Simulation summary

HSE06 on r²SCAN geometries gives an O atom (bonded to 2 In and 1 Ga; 2.73 Å from the defect) at interstitial H (charge +1; as a hydroxyl; nearest metals In at 2.4 Å, Zn at 2.5 Å, Zn at 2.6 Å, In at 2.6 Å and Ga at 2.7 Å) in InGaZnO4 with an amorphous structure (remark: such values missed their lab check; a learned potential made the glass) a quadrupole coupling C_Q of ¹⁷O of 3.44 MHz.